Relaxed structures from a DFT study of interstitial H near the interface of Al2O3 on In-terminated InP(001)

They can include metastable forms and reference structures, such as a clean host or a free molecule. Learned potentials proposed many of the starting structures, and made any amorphous part.

A periodic cell (Al58H3In56O98P48, net moment 1 μB), relaxed in r2SCAN:
263
Lattice="11.8136 0 0 0 11.8136 0 0.3338 0.4991 31.6408" pbc="T T T"
In 0.521 0.16 0.039
In 9.012 3.06 0.132
O 7.896 10.859 0.094
In 2.78 3.322 0.214
In 11.522 6.321 0.156
In 6.076 0.06 0.408
In 8.938 9.249 0.903
In 2.954 9.109 0.99
P 4.574 4.776 1.489
P 7.424 1.8 1.688
P 10.301 4.668 1.681
P 7.319 7.509 1.747
P 1.551 1.732 1.807
P 1.371 7.434 1.838
P 10.646 10.844 1.815
P 4.564 10.666 2.031
In 5.903 3.304 3.118
In 3.137 6.09 3.142
In 8.974 0.34 3.192
In 11.84 3.23 3.162
In 8.855 6.117 3.224
In 0.058 9.183 3.253
In 2.984 0.361 3.372
In 6.003 9.018 3.353
P 1.641 4.635 4.601
P 10.355 7.667 4.645
P 4.551 1.806 4.735
P 10.38 1.815 4.747
P 7.388 4.667 4.73
P 7.515 10.6 4.684
P 4.435 7.612 4.764
P 1.558 10.59 4.783
In 0.272 6.31 5.92
In 5.968 0.215 6.159
In 11.842 0.273 6.188
In 8.775 3.122 6.209
In 3.021 3.215 6.214
In 5.942 6.148 6.219
In 8.937 9.117 6.2
In 3.027 9.135 6.258
H 10.935 5.154 7.131
P 1.524 1.732 7.681
P 7.368 1.652 7.725
P 4.477 4.677 7.708
P 1.539 7.65 7.693
P 7.429 7.648 7.675
P 4.504 10.604 7.704
P 10.388 10.597 7.684
P 10.061 4.376 8.028
In 2.99 0.243 9.168
In 8.898 0.217 9.186
In 5.931 3.186 9.186
In 2.99 6.142 9.16
In 5.945 9.101 9.177
In 11.841 9.106 9.155
In 11.873 3.084 9.277
In 8.802 6.204 9.268
P 1.495 4.691 10.647
P 4.476 7.594 10.648
P 1.491 10.581 10.642
P 10.37 1.639 10.725
P 4.45 1.72 10.661
P 7.372 4.672 10.701
P 10.389 7.625 10.665
P 7.426 10.555 10.665
In 5.968 0.262 12.117
In 2.966 3.21 12.112
In 8.914 3.211 12.121
In 2.951 9.059 12.067
In 8.894 9.077 12.144
In 5.926 6.144 12.194
In 11.842 6.137 12.171
In 11.841 11.99 12.213
P 4.45 10.536 13.479
P 1.479 1.772 13.602
P 7.442 1.761 13.587
P 4.44 4.646 13.624
P 1.501 7.638 13.635
P 10.384 4.641 13.651
P 7.475 7.577 13.658
P 10.325 10.524 13.668
In 3.021 0.244 14.912
In 5.976 9.171 14.976
In 8.899 0.298 15.092
In 5.923 3.17 15.091
In 2.969 6.119 15.076
In 11.827 3.184 15.195
In 8.933 6.069 15.19
In 11.754 9.007 15.153
P 4.598 7.582 16.444
P 1.402 10.734 16.372
P 4.62 1.46 16.459
P 7.264 10.762 16.48
P 1.539 4.696 16.613
P 10.393 1.641 16.679
P 7.411 4.566 16.652
P 10.473 7.433 16.764
In 2.965 9.118 17.453
In 8.807 9.118 17.552
In 3.028 2.929 17.658
In 6.306 6.432 17.968
In 0.323 0.41 18.194
In 8.829 2.987 18.185
O 1.476 7.947 18.353
In 6.025 0.342 18.466
In 0.451 6.161 18.477
O 7.278 8.109 18.605
O 1.489 2.017 18.783
O 7.76 1.394 19.146
O 4.42 3.302 19.151
H 9.594 4.077 19.29
O 2.642 10.15 19.305
O 8.59 10.242 19.365
O 3.341 5.974 19.661
Al 1.281 8.994 19.74
O 4.284 0.669 19.753
O 5.597 10.236 19.809
O 0.669 4.584 19.915
Al 7.107 9.294 19.925
Al 4.563 4.809 19.994
O 6.04 5.811 19.967
O 11.381 9.328 19.977
O 11.518 11.772 20.117
Al 1.083 2.904 20.239
Al 10.069 10.655 20.329
Al 3.942 10.834 20.322
O 11.694 6.933 20.626
Al 4.339 2.216 20.742
Al 7.922 1.405 20.957
O 11.364 2.457 20.994
O 6.209 2.162 21.12
Al 3.042 6.79 21.137
O 2.228 8.313 21.087
O 2.558 2.916 21.224
O 9.488 0.443 21.336
Al 0.401 5.482 21.401
O 7.117 8.227 21.385
Al 6.158 6.706 21.536
Al 10.925 8.328 21.492
O 4.711 4.002 21.582
O 9.532 9.541 21.609
O 8.487 3.05 21.692
Al 11.331 0.796 21.81
O 3.148 10.626 21.984
Al 10.214 3.247 22.127
Al 6.648 3.663 22.119
O 2.068 5.633 22.132
O 4.494 6.893 22.133
O 7.256 11.935 22.131
O 4.228 1.152 22.338
O 10.875 4.875 22.399
O 1.204 0.889 22.545
O 6.87 5.428 22.549
Al 3.022 4.057 22.587
O 9.821 7.376 22.625
Al 2.122 9.236 22.616
Al 8.43 8.561 22.679
O 0.302 9.05 22.666
Al 5.904 1.052 22.806
Al 8.903 11.507 23.01
Al 2.813 12.106 22.999
O 10.799 11.458 23.218
O 10.93 2.276 23.431
O 6.439 2.664 23.567
Al 10.194 6.012 23.646
O 1.565 3.709 23.758
O 2.841 8.086 23.782
O 4.103 4.726 23.869
O 8.498 9.973 23.86
Al 0.996 2.021 23.954
Al 3.774 6.544 23.972
O 7.568 7.694 24.019
Al 11.732 10.213 23.974
O 8.758 1.111 24.146
Al 7.164 6.009 24.246
O 1.751 10.325 24.226
O 8.875 5.181 24.434
O 2.745 1.211 24.541
O 6.087 0.42 24.575
O 11.674 6.346 24.586
Al 7.256 1.731 24.799
O 5.276 6.834 24.847
Al 1.135 5.087 24.867
Al 10.235 1.623 25.085
Al 2.365 8.966 25.246
Al 8.134 8.944 25.288
O 12.021 1.412 25.405
Al 4.992 4.52 25.379
O 6.728 4.746 25.413
O 2.57 5.939 25.384
O 10.958 9.55 25.404
O 6.324 9.557 25.571
O 9.411 7.577 25.746
Al 8.464 4.119 25.883
Al 11.329 7.753 25.866
O 10.161 3.308 25.96
Al 5.376 8.156 26.041
Al 6.041 11.229 26.044
Al 3.655 1.372 26.056
O 4.577 2.936 26.123
O 7.767 2.491 26.245
O 1.006 4.262 26.448
O 1.211 8.304 26.377
O 3.699 8.738 26.356
O 9.692 0.452 26.472
O 4.528 11.788 26.736
O 8.556 9.713 26.892
Al 10.235 10.509 26.877
Al 0.723 0.962 26.989
O 4.477 5.302 27
Al 2.593 5.07 27.14
Al 11.371 3.579 27.232
O 11.071 6.523 27.19
Al 9.305 6.635 27.23
O 6.545 7.445 27.224
O 12.04 11.157 27.221
O 2.362 1.427 27.303
O 8.629 5.037 27.421
O 6.903 12.074 27.389
Al 8.395 1.269 27.575
Al 2.573 8.069 27.742
Al 4.8 3.625 27.887
O 11.51 1.984 28.032
O 1.904 6.409 28.105
Al 5.546 6.312 28.249
Al 7.635 8.848 28.248
O 3.057 3.778 28.368
O 10.787 9.42 28.41
O 4.138 7.526 28.527
Al 5.363 12.138 28.52
O 4.873 2.051 28.612
O 6.155 4.607 28.629
Al 12.063 6.124 28.554
O 6.062 9.683 28.604
O 8.582 2.658 28.742
O 8.827 7.467 28.652
O 11.65 4.421 28.813
O 1.98 9.509 28.846
Al 0.39 10.358 28.76
Al 3.053 1.907 28.931
Al 7.89 4.235 28.884
O 9.199 12.102 29.016
O 3.668 11.932 29.327
Al 10.634 1.223 29.405
Al 5.155 8.546 29.552
Al 9.995 8.398 29.672
O 11.455 7.108 29.8
O 8.45 9.53 29.762
O 6.126 7.096 29.893
O 11.783 11.711 29.876
Al 3.003 10.49 29.959
Al 8.031 11.201 29.984
O 6.433 12.019 30.003
O 1.733 2.15 30.135
Al 0.567 3.495 30.165
O 8.177 4.833 30.566
O 10.915 2.478 30.719
O 4.157 9.362 30.701
H 4.287 2.969 30.874
O 1.288 4.744 31.181
O 10.383 8.466 31.422
O 2.104 10.839 31.422
In 6.845 6.206 31.595

A periodic cell (Al58H3In56O98P48, charge +1), relaxed in r2SCAN:
263
Lattice="11.8136 0 0 0 11.8136 0 0.3338 0.4991 31.6408" pbc="T T T"
In 0.509 0.136 0.051
In 8.938 3.006 0.054
In 11.501 6.279 0.136
O 7.87 10.856 0.099
In 2.744 3.282 0.173
In 6.035 0.035 0.407
In 8.909 9.23 0.863
In 2.928 9.082 0.989
P 4.527 4.729 1.509
P 10.195 4.646 1.607
P 7.404 1.764 1.679
P 7.295 7.5 1.748
P 1.536 1.72 1.814
P 1.352 7.392 1.835
P 10.639 10.773 1.83
P 4.53 10.648 2.04
In 11.692 3.174 3.041
In 5.929 3.297 3.112
In 3.144 6.099 3.148
In 8.962 0.297 3.173
In 8.831 6.105 3.219
In 0.036 9.107 3.285
In 2.938 0.322 3.385
In 5.968 8.999 3.352
P 1.333 4.781 4.467
P 4.581 1.748 4.708
P 10.363 1.774 4.728
P 7.398 4.64 4.729
P 10.336 7.6 4.693
P 7.512 10.563 4.667
P 4.429 7.581 4.785
P 1.546 10.538 4.786
H 1.859 3.723 5.265
In 6.038 0.189 6.176
In 11.843 0.242 6.161
In 8.886 3.194 6.224
In 5.991 6.147 6.208
In 11.812 6.177 6.203
In 8.931 9.104 6.203
In 3.005 9.094 6.277
In 3.381 2.897 6.573
P 1.516 1.672 7.718
P 7.44 1.698 7.703
P 10.391 4.661 7.683
P 1.513 7.599 7.697
P 7.447 7.637 7.685
P 4.515 10.584 7.687
P 10.4 10.583 7.678
P 4.55 4.722 7.779
In 3.02 0.192 9.215
In 8.929 0.227 9.181
In 6.022 3.184 9.239
In 11.867 3.204 9.19
In 2.977 6.154 9.213
In 8.934 6.164 9.164
In 5.971 9.099 9.183
In 11.852 9.095 9.169
P 4.503 7.601 10.648
P 4.485 1.719 10.651
P 10.412 1.7 10.651
P 1.511 4.682 10.665
P 7.481 4.697 10.662
P 10.403 7.615 10.661
P 1.504 10.561 10.656
P 7.452 10.567 10.651
In 5.998 0.261 12.123
In 2.998 3.204 12.118
In 8.96 3.211 12.123
In 2.977 9.052 12.091
In 8.915 9.081 12.135
In 11.862 0.224 12.179
In 11.86 6.146 12.182
In 5.992 6.15 12.165
P 4.474 10.542 13.478
P 1.504 1.779 13.599
P 7.471 1.769 13.576
P 4.489 4.656 13.592
P 1.522 7.638 13.641
P 10.352 10.552 13.63
P 10.409 4.646 13.656
P 7.502 7.588 13.653
In 3.04 0.245 14.914
In 5.997 9.173 14.981
In 8.92 0.299 15.085
In 5.949 3.178 15.087
In 3.007 6.117 15.066
In 11.768 9.029 15.141
In 11.847 3.187 15.203
In 8.954 6.078 15.193
P 4.614 7.587 16.444
P 1.419 10.741 16.369
P 4.639 1.469 16.451
P 7.283 10.769 16.474
P 7.431 4.573 16.648
P 1.569 4.699 16.602
P 10.407 1.642 16.675
P 10.493 7.449 16.752
In 2.975 9.12 17.457
In 8.82 9.122 17.556
In 3.037 2.923 17.66
In 6.321 6.432 17.97
In 0.331 0.408 18.197
In 8.838 2.984 18.188
O 1.477 7.959 18.348
In 6.028 0.344 18.469
In 0.483 6.161 18.475
O 7.285 8.114 18.601
O 1.488 2.023 18.778
O 7.758 1.4 19.147
O 4.422 3.31 19.151
H 9.6 4.073 19.293
O 2.636 10.16 19.302
O 8.585 10.251 19.362
O 4.281 0.678 19.75
O 3.321 5.977 19.66
Al 1.273 9.002 19.737
O 5.594 10.246 19.798
O 0.66 4.586 19.91
Al 7.104 9.299 19.921
Al 4.551 4.818 19.993
O 6.026 5.823 19.964
O 11.372 9.334 19.97
O 11.512 11.778 20.116
Al 1.077 2.907 20.237
Al 10.061 10.662 20.328
Al 3.936 10.843 20.32
O 11.693 6.94 20.62
Al 4.336 2.224 20.742
Al 7.915 1.412 20.96
O 11.359 2.462 20.996
O 6.203 2.167 21.122
Al 3.029 6.796 21.138
O 2.221 8.322 21.085
O 2.552 2.92 21.221
O 9.481 0.449 21.337
Al 0.39 5.486 21.397
O 7.106 8.235 21.383
Al 6.147 6.714 21.536
Al 10.916 8.332 21.487
O 4.703 4.009 21.581
O 9.524 9.547 21.608
O 8.479 3.057 21.694
Al 11.323 0.8 21.809
O 3.139 10.635 21.982
Al 10.205 3.252 22.126
Al 6.64 3.67 22.12
O 2.056 5.637 22.132
O 4.482 6.896 22.131
O 7.249 11.944 22.136
O 4.221 1.161 22.339
O 10.865 4.881 22.396
O 1.194 0.895 22.545
O 6.861 5.435 22.549
Al 3.012 4.061 22.584
O 9.809 7.38 22.62
Al 2.112 9.244 22.615
Al 8.419 8.568 22.677
O 0.292 9.056 22.662
Al 5.896 1.061 22.808
Al 8.894 11.515 23.012
Al 2.805 12.116 22.995
O 10.789 11.467 23.222
O 10.917 2.286 23.436
O 6.43 2.672 23.571
Al 10.179 6.016 23.64
O 1.553 3.712 23.756
O 2.831 8.09 23.779
O 4.09 4.729 23.869
O 8.488 9.98 23.86
Al 0.981 2.027 23.951
Al 3.762 6.547 23.968
O 7.556 7.702 24.019
Al 11.72 10.216 23.97
O 8.746 1.114 24.157
Al 7.15 6.017 24.246
O 1.736 10.325 24.229
O 8.863 5.19 24.442
O 2.733 1.211 24.542
O 6.073 0.431 24.584
O 11.656 6.353 24.584
Al 7.245 1.74 24.806
O 5.265 6.838 24.845
Al 1.118 5.093 24.858
Al 10.221 1.629 25.089
Al 2.35 8.964 25.244
Al 8.122 8.952 25.287
O 12.008 1.424 25.409
Al 4.978 4.519 25.375
O 6.714 4.752 25.415
O 2.552 5.945 25.378
O 10.943 9.556 25.404
O 6.314 9.564 25.579
O 9.391 7.588 25.752
Al 8.445 4.127 25.887
Al 11.311 7.757 25.862
O 10.14 3.31 25.973
Al 5.363 8.16 26.035
Al 3.645 1.37 26.052
O 4.562 2.937 26.127
Al 6.034 11.236 26.05
O 7.749 2.499 26.258
O 0.988 4.269 26.444
O 1.194 8.308 26.38
O 3.685 8.736 26.356
O 9.68 0.465 26.489
O 4.52 11.793 26.747
O 8.541 9.722 26.897
Al 10.219 10.514 26.872
Al 0.714 0.961 26.984
O 4.451 5.305 26.994
Al 2.574 5.072 27.128
Al 11.361 3.577 27.229
O 11.049 6.521 27.184
Al 9.284 6.638 27.229
O 6.519 7.452 27.237
O 12.025 11.161 27.225
O 2.351 1.423 27.303
O 8.598 5.043 27.429
O 6.892 12.079 27.404
Al 8.375 1.288 27.59
Al 2.558 8.068 27.737
Al 4.77 3.628 27.883
O 11.512 1.985 28.044
O 1.891 6.407 28.1
Al 5.509 6.317 28.246
Al 7.625 8.853 28.251
O 3.029 3.779 28.369
O 10.775 9.418 28.409
Al 12.05 6.122 28.537
O 4.116 7.532 28.537
Al 5.345 12.148 28.52
O 4.851 2.059 28.621
O 6.109 4.619 28.634
O 6.061 9.685 28.629
O 8.809 7.468 28.656
O 8.521 2.675 28.78
O 11.627 4.421 28.813
O 1.973 9.506 28.849
Al 0.384 10.345 28.751
Al 3.035 1.903 28.927
Al 7.836 4.257 28.884
O 9.185 12.12 29.033
O 3.65 11.935 29.338
Al 10.647 1.194 29.403
Al 5.14 8.547 29.558
Al 9.988 8.39 29.666
O 11.456 7.11 29.788
O 8.451 9.536 29.773
O 6.093 7.089 29.914
O 11.786 11.692 29.885
Al 2.991 10.488 29.963
Al 8.01 11.205 29.981
O 6.411 12.022 30.008
O 1.73 2.154 30.156
Al 0.541 3.485 30.154
O 8.089 4.845 30.585
O 10.9 2.456 30.715
O 4.146 9.363 30.712
H 4.311 2.968 30.883
O 1.257 4.727 31.188
O 10.359 8.424 31.424
O 2.093 10.826 31.433
In 6.796 6.226 31.619

A periodic cell (Al58H3In56O98P48, charge -1), relaxed in r2SCAN:
263
Lattice="11.8136 0 0 0 11.8136 0 0.3338 0.4991 31.6408" pbc="T T T"
In 0.537 0.134 0.059
In 9.014 3.055 0.131
O 7.9 10.844 0.104
In 2.833 3.378 0.249
In 11.499 6.382 0.187
In 6.059 0.027 0.413
In 2.928 9.028 1.015
In 8.92 9.233 0.953
P 4.587 4.877 1.486
P 7.403 1.792 1.662
P 10.279 4.677 1.675
P 1.57 1.745 1.795
P 7.284 7.505 1.762
P 1.335 7.386 1.899
P 10.643 10.814 1.851
P 4.53 10.634 2.022
In 11.747 3.142 3.118
In 5.89 3.35 3.063
In 8.907 0.298 3.18
In 8.825 6.124 3.242
In 2.93 5.768 3.342
In 0.058 9.145 3.289
In 2.971 0.349 3.374
In 5.948 8.983 3.382
P 10.29 1.747 4.725
P 4.551 1.832 4.699
P 7.36 4.672 4.731
P 4.352 7.572 4.738
P 10.328 7.651 4.705
P 7.454 10.607 4.697
P 1.546 10.592 4.8
P 1.094 4.263 5.125
H 0.218 3.509 6
In 5.985 0.287 6.164
In 11.823 0.282 6.181
In 8.867 3.241 6.213
In 5.913 6.196 6.186
In 3.038 9.128 6.245
In 8.891 9.144 6.199
In 3.066 3.154 6.28
In 11.782 6.264 6.261
P 1.515 1.691 7.729
P 7.422 1.745 7.712
P 4.483 4.705 7.714
P 10.323 4.725 7.729
P 1.518 7.678 7.718
P 7.407 7.661 7.681
P 4.5 10.639 7.695
P 10.372 10.604 7.69
In 11.841 3.217 9.144
In 2.984 0.234 9.193
In 8.902 0.259 9.166
In 5.945 3.219 9.18
In 2.979 6.162 9.16
In 8.857 6.191 9.183
In 5.945 9.134 9.158
In 11.831 9.134 9.175
P 1.488 4.709 10.641
P 4.478 7.624 10.64
P 4.459 1.743 10.654
P 10.386 1.73 10.653
P 7.408 4.707 10.67
P 10.372 7.639 10.664
P 1.487 10.591 10.674
P 7.43 10.591 10.653
In 5.974 0.289 12.104
In 2.971 3.235 12.09
In 8.923 3.239 12.097
In 2.955 9.068 12.073
In 8.895 9.108 12.125
In 11.838 0.255 12.164
In 5.956 6.179 12.156
In 11.842 6.164 12.153
P 4.457 10.559 13.475
P 1.488 1.804 13.597
P 7.454 1.788 13.576
P 4.46 4.676 13.595
P 10.388 4.664 13.645
P 1.503 7.651 13.639
P 10.334 10.575 13.634
P 7.484 7.608 13.654
In 3.023 0.265 14.898
In 5.98 9.192 14.968
In 8.905 0.324 15.077
In 5.93 3.196 15.069
In 2.985 6.133 15.06
In 11.755 9.046 15.123
In 11.832 3.21 15.183
In 8.94 6.094 15.176
P 4.631 1.481 16.443
P 4.606 7.599 16.439
P 1.407 10.754 16.367
P 7.275 10.781 16.473
P 7.418 4.585 16.643
P 1.555 4.71 16.605
P 10.399 1.664 16.673
P 10.487 7.46 16.747
In 2.967 9.133 17.439
In 8.814 9.131 17.54
In 3.037 2.939 17.65
In 6.31 6.444 17.961
In 0.32 0.427 18.184
In 8.831 3.004 18.177
O 1.49 7.955 18.351
In 6.035 0.354 18.451
In 0.465 6.169 18.47
O 7.292 8.116 18.6
O 1.502 2.022 18.777
O 7.772 1.401 19.139
O 4.429 3.303 19.148
H 9.587 4.088 19.296
O 2.659 10.152 19.304
O 8.605 10.245 19.361
O 4.298 0.669 19.746
O 3.347 5.97 19.66
Al 1.299 9 19.738
O 5.611 10.236 19.811
O 0.677 4.583 19.909
Al 7.122 9.296 19.922
Al 4.574 4.808 19.992
O 6.047 5.814 19.961
O 11.401 9.331 19.981
O 11.529 11.776 20.11
Al 1.093 2.905 20.235
Al 10.084 10.653 20.326
Al 3.959 10.834 20.319
O 11.702 6.929 20.619
Al 4.351 2.215 20.737
Al 7.934 1.402 20.951
O 11.376 2.457 20.991
O 6.221 2.159 21.114
Al 3.05 6.785 21.138
O 2.239 8.309 21.086
O 2.568 2.912 21.221
O 9.5 0.439 21.332
Al 0.407 5.478 21.397
O 7.128 8.223 21.38
Al 6.166 6.703 21.534
Al 10.939 8.325 21.489
O 4.72 3.997 21.579
O 9.542 9.534 21.601
O 8.499 3.044 21.691
Al 11.343 0.795 21.811
O 3.162 10.62 21.982
Al 10.225 3.243 22.128
Al 6.659 3.656 22.118
O 2.074 5.626 22.129
O 4.503 6.886 22.129
O 7.267 11.928 22.12
O 4.24 1.145 22.33
O 10.885 4.871 22.399
O 1.218 0.882 22.541
O 6.877 5.422 22.543
Al 3.029 4.052 22.586
O 9.837 7.37 22.621
Al 2.134 9.23 22.618
Al 8.443 8.552 22.673
O 0.315 9.041 22.667
Al 5.916 1.042 22.799
Al 8.916 11.497 23.003
Al 2.826 12.1 22.996
O 10.812 11.444 23.208
O 10.943 2.261 23.425
O 6.45 2.651 23.562
Al 10.201 6.009 23.65
O 1.574 3.699 23.757
O 2.851 8.077 23.781
O 4.112 4.715 23.869
O 8.51 9.963 23.852
Al 1.011 2.009 23.957
Al 3.78 6.533 23.981
O 7.583 7.682 24.01
Al 11.742 10.203 23.976
O 8.772 1.099 24.137
Al 7.163 6.002 24.245
O 1.762 10.316 24.225
O 8.88 5.168 24.422
O 2.758 1.204 24.538
O 6.1 0.405 24.563
O 11.684 6.332 24.589
Al 7.269 1.715 24.792
O 5.289 6.832 24.837
Al 1.144 5.074 24.874
Al 10.246 1.61 25.087
Al 2.374 8.956 25.248
Al 8.144 8.931 25.282
O 12.033 1.387 25.401
Al 5 4.494 25.38
O 6.734 4.731 25.403
O 2.578 5.931 25.382
O 10.969 9.539 25.404
O 6.332 9.546 25.553
O 9.428 7.56 25.735
Al 8.478 4.106 25.872
Al 11.343 7.74 25.873
O 10.18 3.298 25.951
Al 5.383 8.15 26.038
Al 6.049 11.214 26.036
Al 3.662 1.354 26.062
O 4.592 2.912 26.119
O 7.785 2.478 26.23
O 1.018 4.244 26.449
O 1.22 8.292 26.376
O 3.707 8.726 26.354
O 9.7 0.433 26.463
O 4.533 11.764 26.722
O 8.56 9.698 26.88
Al 10.242 10.494 26.882
Al 0.73 0.947 26.993
O 4.485 5.282 26.992
Al 11.38 3.568 27.241
Al 2.601 5.053 27.152
O 11.084 6.513 27.201
Al 9.318 6.626 27.227
O 6.557 7.431 27.203
O 12.05 11.142 27.228
O 2.371 1.409 27.305
O 8.643 5.026 27.402
O 6.912 12.06 27.375
Al 8.407 1.249 27.571
Al 2.58 8.054 27.747
Al 4.811 3.6 27.889
O 11.508 1.965 28.023
O 1.905 6.395 28.107
Al 5.564 6.297 28.239
Al 7.623 8.838 28.238
O 3.072 3.759 28.367
O 10.787 9.413 28.409
O 4.145 7.5 28.519
Al 5.371 12.1 28.521
O 4.879 2.019 28.601
O 6.171 4.588 28.614
Al 12.066 6.113 28.58
O 8.827 7.462 28.638
O 6.034 9.669 28.57
O 8.592 2.64 28.714
O 11.667 4.404 28.821
Al 0.395 10.343 28.771
Al 3.062 1.881 28.945
Al 7.911 4.218 28.865
O 1.986 9.489 28.851
O 9.214 12.091 29.016
O 3.677 11.898 29.328
Al 10.652 1.21 29.414
Al 5.157 8.526 29.55
Al 9.978 8.397 29.67
O 8.431 9.527 29.737
O 11.45 7.111 29.812
O 6.161 7.093 29.858
O 11.785 11.69 29.889
Al 3.012 10.463 29.981
Al 8.05 11.197 29.998
O 6.444 11.993 29.998
O 1.719 2.107 30.115
Al 0.59 3.478 30.184
O 8.236 4.824 30.518
O 10.921 2.469 30.72
O 4.158 9.323 30.712
H 4.243 2.928 30.874
O 1.319 4.726 31.18
O 10.342 8.474 31.417
O 2.107 10.805 31.435
In 6.852 6.15 31.562
